Computed values

MnCl<sub>2</sub>(10-14) surface, top Mn atom (originally bonded to 5 Cl) carrying 1 CH3CN, 1.58 nm² surface cell by r2SCAN+rVV10 → Bader charge on Mn 1.46 e, total ligand charge by Bader partitioning 0.03 e, outward relaxation of the Mn atom 0.37 Å, shortest bond distance from the Mn atom to the surface 2.43 Å, remaining back-bond count of the Mn atom to the surface 5
a-In–Ga–Zn–O with cation ratio In:Ga:Zn = 4:1:1, O atom (bonded to 4 In; 2.76 Å from the defect) at an O vacancy (charge +2; the missing O was bonded to 3 In; nearest metals In at 2.3 Å, In at 2.5 Å, In at 2.8 Å, In at 3.0 Å and In at 3.1 Å) by r²SCAN (remark: such values missed their lab check; a learned potential made the glass) → C_Q (e²qQ/h) of ¹⁷O 3.06 MHz, quadrupole asymmetry parameter η 0.56